Simulation summary

HSE06 run on V_O defect in the interface region of GeO2 on Ge(001), 0.9 Å into the amorphous GeO2 from interface 2, at a site bonded to 2 Ge (remark: one site in one model; this method missed its lab check) finished: isotropic Ge-73 hyperfine coupling of the atom with the most spin (charge state -1) = -286.1 MHz